{"compound": "NiAs-type ScTe", "method": "HSE12s", "calculated electronic band gap [eV]": 0.00}